DFT results

crystal; space group; functional; σ_abs/V for a small spherical nanoparticle in water at λ = 400–700 nm [μm²/μm³]; σ_abs/V for a small spherical nanoparticle in water at λ = 700–1350 nm [μm²/μm³]
IrRh5Hf2; No. 55; DFT (r2SCAN); 12; 3.6
Zn4Mg4Ca3; No. 71; DFT (r2SCAN); 21; 4.2
BiSrSb2; No. 123; r²SCAN+rVV10; 14; 2.3
SnIn3Au4; No. 25; DFT (r2SCAN); 8.6; 2.2
AlCu2Pd4La; No. 166; DFT (r2SCAN); 21; 4.6
GaZn2Pt4Hf; No. 123; DFT (r2SCAN); 15; 6.0
SnGa3Ag4Ca2; No. 115; DFT (r2SCAN); 28; 3.6
Ce2Mo2C3; C2/m; DFT (r2SCAN); 15; 5.2
CuRh3La2; No. 166; DFT (r2SCAN); 12; 3.6
IrRu2Nb3; No. 65; DFT (r2SCAN); 7.9; 5.1
ZnPtLaCa; No. 38; DFT (r2SCAN); 28; 4.8
Gd2Tl; P63/mmc; DFT (r2SCAN); 18; 5.6